the gas-phase protolysis Ru(C2H5)Cp(CO)2 + HBr → Ru(C2H5)Br(CO)2 + CpH was studied in ωB97X-D3(BJ), where its length of the new hydrogen–carbon bond in the second reaction product equals 1.11 Å and its second-product Mayer bond order for the newly created H–C bond equals 0.92.